Formula & System & Functional & Remark & Relative energy of the final state (zero: separated neutral dangling bond and HCl gas molecule) [eV] \\
\hline
Ge dangling bond backed by two Ge atoms and one Si atom near the interface of SiO$_{2}$ on Si$_{0.25}$Ge$_{0.75}$(001) at its own lattice constant & 0.5 Å into the Si0.25Ge0.75 from interface 2, total charge 0, reaction: Ge• + HCl → Ge-Cl + H & r2SCAN+rVV10 & one path at one site in one model; the released atom ends up bonded, not free; not checked against measurements & -0.53 \\
Si_2O≡Si dangling bond near the Si(001)/HfO$_{2}$ interface & 0.4 Å into the Si from interface 1, the upper (001) face of Si against HfO2, total charge 0, reaction: Si• + HCl → Si-Cl + H & DFT-r2SCAN & one path at one site in one model; the released atom ends up bonded, not free; the path dips below its end; the products have a lower arrangement; not checked against measurements & 0.10 \\